First-principles data

Task: estimate the a hydrogen-like model (on r2SCAN+rVV10's band mass) result for a Zn(Sb) center in BiSb7Te12 (C2/m, monoclinic) (remark: a hydrogen-like estimate).
Answer: defect's deepest level, from the nearer band edge 0.00 eV and Zn's acceptor level above the valence-band top 0.00 eV

Task: estimate the RPBE result for the Pt2Ge3(410) surface (Pnma, orthorhombic).
Answer: adsorption energy of whole O2 in RPBE -1.17 eV

Q: What does r2SCAN meta-GGA give for the (001) surface of Ti2NbTl (Cmcm) (remark: on (001), with the saddle 0.65 eV below the gas)?
A: The barrier to splitting gaseous H2O in r2SCAN is 0.00 eV.

Q: What does r2SCAN meta-GGA give for ZrNb5C6 (C2/m)?
A: The shear modulus is 207 GPa and the Young's modulus is 504 GPa.

Task: estimate the r2SCAN meta-GGA result for WZn3 (Pm-3m).
Answer: density 11.31 g/cm³, energy above competing phases 110 meV/atom, cohesive energy 2.99 eV/atom and states at Fermi level 0.20 per eV per atom

Task: estimate the HSE06 hybrid DFT result for SnSi2O6 (C2/c, monoclinic).
Answer: calculated band gap 5.24 eV

Q: What does r2SCAN meta-GGA give for Hf3SiO8 (P-43m)?
A: The electronic permittivity by r2SCAN is 4.41.

Q: What does r2SCAN meta-GGA give for SnBa3N (P4/mmm, tetragonal) (no spin)?
A: The volume is 33.9 Å³ per atom.

Q: What does r2SCAN meta-GGA give for the Ta4Sr3O12F2(10-11) surface (R-3m, rhombohedral)?
A: The surface energy is 1.10 J/m².

Q: What does r2SCAN meta-GGA give for Al2Pd13 (P-1, triclinic)?
A: The formation energy is -0.35 eV per atom.

Task: estimate the the study of a defect in DD-RSH-CAM (in r2SCAN's lattice) result for an Ag(Al) center in chalcopyrite AlAgSe2.
Answer: defect's donor level by DD-RSH-CAM, below the conduction-band bottom 2.39 eV, defect's acceptor level by DD-RSH-CAM, above the valence-band top 0.95 eV and defect's deepest level by DD-RSH-CAM, from the nearer band edge 1.47 eV

Q: What does r2SCAN meta-GGA give for the Ga6Ni6Li(110) surface (Immm, orthorhombic) (no spin)?
A: The surface energy is 1.63 J/m².

Q: What does r2SCAN+rVV10 give for Ba2LuB2O6Cl (P2_1/m, monoclinic)?
A: The net magnetic moment is 0.00 μB per atom.

Q: What does r2SCAN meta-GGA give for PtCo16Si15 (Fm-3m, cubic)?
A: The bulk modulus is 237 GPa.

Task: estimate the r2SCAN, against HSE06's band edges result for a Na(i) center in Ti4BaO9 (Pmmn, orthorhombic).
Answer: defect's donor level, below the conduction-band bottom 0.33 eV and defect's deepest level, from the nearer band edge 0.33 eV

Task: estimate the HSE06 hybrid DFT result for Nb10Ba9O30 (P-1, triclinic).
Answer: calculated band gap 0.00 eV

Task: estimate the r2SCAN+U result for LiMg24Ni7O32 (P4/mmm).
Answer: calculated band gap 0.29 eV

Q: What does evGW0 give for AgAsO3 (P-1, triclinic)?
A: The calculated band gap is 3.04 eV.

Task: estimate the r2SCAN meta-GGA result for the Fe2Sr2Ge2N(001) surface (C2/m, monoclinic) (remark: on (001), next to Ge and Sr).
Answer: barrier to splitting adsorbed H2 in r2SCAN 0.59 eV, barrier to splitting gaseous H2 in r2SCAN 0.476 eV, energy of H2's fragments side by side in r2SCAN 0.42 eV and transition-state energy for splitting H2 in r2SCAN 0.48 eV

Task: estimate the r2SCAN+rVV10 result for CdDyCsTe3 (Cmcm, orthorhombic) (remark: 4f moments left out).
Answer: net magnetic moment 0.00 μB per atom

As measured, ZnMoO4 (P2/c) has a band gap of 3.22 eV (wolframite).
Q: What does HSE06 hybrid DFT give for ZnMoO4 (P2/c)?
A: The calculated least direct gap is 3.57 eV and the calculated band gap with spin-orbit coupling is 3.56 eV.

In the lab, Nb2MgO6 (Pbcn) shows a density of 4.99 g/cm³ (magnocolumbite).
Q: What does r2SCAN meta-GGA give for columbite-type Nb2MgO6?
A: The density is 4.98 g/cm³, the energy above competing phases is -57 meV/atom and the cohesive energy is 6.51 eV/atom.

Task: estimate the r2SCAN meta-GGA result for the In2PtBa(041) surface (Cmcm, orthorhombic).
Answer: surface energy 0.71 J/m²

Q: What does HSE06 hybrid DFT give for PtSiS (Pca21)?
A: The calculated least direct gap is 2.41 eV, the calculated band gap with spin-orbit coupling is 1.89 eV, the density is 8.79 g/cm³ and the energy above competing phases is -53 meV/atom.

Q: What does band alignment in G0W0 (on r2SCAN's bands) give for the Al4GaSb5(010) surface (Imm2, orthorhombic)?
A: The ionisation energy by G0W0 at the most stable face is 5.61 eV and the electron affinity by G0W0 is 3.83 eV.

Q: What does r2SCAN+rVV10 give for In2CaO4 (Fd-3m, cubic)?
A: The shear modulus is 40 GPa and the Young's modulus is 109 GPa.

Q: What does r2SCAN meta-GGA give for RhAl2 (Fd-3m)?
A: The volume is 14.9 Å³ per atom.

Q: What does r2SCAN meta-GGA give for Ga8MnV (Pm-3m, cubic)?
A: The formation energy is -0.17 eV per atom.

Task: estimate the rev-vdW-DF2 result for HgP (R-3m).
Answer: density 8.12 g/cm³

Task: estimate the r2SCAN+U+rVV10 result for Cu2MoO7Se (P2_1/c, monoclinic).
Answer: largest atomic moment 0.73 μB, magnetisation 0.00 T and lead of parallel spins over the best other order -7 meV per magnetic atom

Q: What does r2SCAN+rVV10 give for hexagonal antiperovskite Ba3NaN (remark: the magnetic order is undecided)?
A: The net magnetic moment is 0.09 μB per atom.

Q: What does r2SCAN meta-GGA give for Al16SrBa7O32 (P1, triclinic)?
A: The calculated least direct gap is 4.82 eV.